Simulation summary

Q: What does hybrid DFT (HSE06) give for the (0 0 1) surface plane of Ba2MoO4 (space group I4/mmm) (13.5 Å slab) (remark: doubtful: it includes the strain energy of another functional's geometry)?
A: The surface energy is 0.44 J/m2.

Q: What does PET-MAD-S 1.6 (machine-learned potential) give for the (1 1 0) surface plane of Rh2CuAl (space group Fm-3m) (10.4 Å slab)?
A: The surface energy is 2.18 J/m2.

Q: What does DFT (r2SCAN) give for the (0 0 1) surface plane of V3W (space group Cmcm) (4.3 Å slab)?
A: The surface energy is 2.91 J/m2.

Task: estimate the hybrid DFT (HSE06) result for the (1 0 1) surface plane of tristrontium aluminate (Sr3Al2O6) (space group I4/mmm) (3.7 Å slab).
Answer: surface energy 0.92 J/m2